K2ClI (C2/m) | LDA | mean separation ⟨d⟩ between chlorine and its 6 closest neighbors 3.118 Å